Task: estimate the r²SCAN result for an O atom (bonded to 4 Ga; 2.86 Å from the defect) at an O vacancy holding one H (charge +1; as H on metal; the missing O was bonded to 3 Ga; nearest metals Ga at 1.8 Å, Ga at 2.0 Å, Ga at 2.1 Å, Ga at 3.1 Å and Ga at 3.6 Å) in indium gallium oxide (amorphous, 1 In per 5 Ga) (remark: not checked against measurements; a learned potential made the glass; without the cell's charged background, about 0.2 eV higher per unit of positive charge; with the core hole its sign may differ).
Answer: O 1s XPS binding energy shift (initial-state approximation) referenced to the mean of all O sites in the defect-free film -0.03 eV and initial-state O 1s core-level binding energy shift relative to the same atom in the defect-free structure -0.11 eV